1. single Al atom on suspended single-layer 1T-PtS$_2$ with one V_S in the top face, at its adsorption site for approach from above: r2SCAN+rVV10 Q$_B$(Al) 2.02 e, local magnetic moment on the Al atom from Hirshfeld partitioning 0.03 μB, total magnetic moment 1 μB, shortest Al–Pt interatomic distance 2.30 angstrom
2. bare α-Al2O3(0001), ordered monolayer of the thiol C6HF5S (R-SH → RS* + H*, R = pentafluorophenyl, H* on a surface anion), 3.41 molecules per nm², 2 per cell: r2SCAN+rVV10 on rev-vdW-DF2 geometries (remark: not checked against measurements) reaction energy per molecule relative to the uncoated surface and gas-phase molecules (negative = favorable) -2.07 eV
3. AsOCl$_2$ → AsCl$_2$ + O (gas phase): PBE0-D3(BJ)//ωB97X-D3(BJ) (remark: not checked against measurements) bond dissociation energy (BDE) at 0 K 3.24 eV
4. clean Si(111)-2×2 with adatoms, neutral As atom on Si's site, 1.54 nm² cell: r2SCAN+rVV10 (remark: this method missed its lab check) segregation energy from the sixth atomic layer to an adatom's place (negative if favourable) -0.74 eV, segregation energy from the sixth atomic layer to the top atomic layer (a site that bears an adatom) (negative if favourable) -0.60 eV, segregation energy from the sixth atomic layer to the top atomic layer (a threefold site) (negative if favourable) -1.44 eV, E$_{seg}$ (layer 6 → layer 2), negative if favorable -0.27 eV, E$_{seg}$(6→3), negative = favourable -0.24 eV
5. Li2ZnGe (space group P63/mmc), r2SCAN structure: r2SCAN + spin-orbit coupling ρ₀λ product along a (constant mean free path approximation) 38.6 ×10⁻¹⁶ Ω m², ρ₀λ product along c (constant mean free path approximation) 160 ×10⁻¹⁶ Ω m², constant-mean-free-path ρλ (harmonic mean over the three principal axes) 51.7 ×10⁻¹⁶ Ω m²
6. α-cristobalite SiO2(101) with 4.9 single silanols per nm², band of the Hf-N stretch of N bonded to two C and Hf (mixed with the rock of CH3 bonded to N; one mode per cell) at the reacting site before the step O-Hf(C5H5)(NMe2)2* → O-HfH(C5H5)(NMe2)* + MeN=CH2 (earlier: HfCp(NMe2)3 binds at O-H and loses NMe2 as HNMe2), 1.6 nm² cell: rev-vdW-DF2 (remark: such values missed their lab check in r2SCAN+rVV10) ω$_{harm}$ 532 cm⁻¹
7. am-InGaZnO$_4$ with a surface OH concentration of 6.9 per nm², surface In atom (bonded to 5 O; 4.1 Å below the adsorbate-free surface's top heavy atom; one of 2 alike) beside the adsorbed product of the step O-H* + O-Mg(C5H5)* → (O)2Mg* + CpH (earlier: MgCp2 binds at O-H and loses Cp as CpH), coverage = 0.86/nm2: HSE06 ΔSCF on r2SCAN+rVV10 geometries (remark: its lab check passed, but had no case like this; one small patch, and a learned potential made the glass; the surface is metastable, as it has a lower form; the product may have lower forms) ΔE$_B$(In 3d5/2) relative to the substrate line -0.02 eV
8. anatase TiO2 with 2 Y for Ti and 2 F for O in 8 formula units, lowest arrangement found, stress-free, space group P-1, the ideal anatase cell's axes a ≤ b: PBEsol on r2SCAN+rVV10 geometries (remark: not checked against measurements; the anatase cell is partly reconstructed) ⟨Z*$_{aa}$⟩ of Ti 5.73 e, average Z*$_{bb}$(Ti) 6.02 e, mean cc component of the Born effective charge tensor of Ti 5.55 e, ⟨Z*$_{aa}$⟩ of Y 3.92 e, average Z*$_{bb}$(Y) 4.28 e, mean cc component of the Born effective charge tensor of Y 4.03 e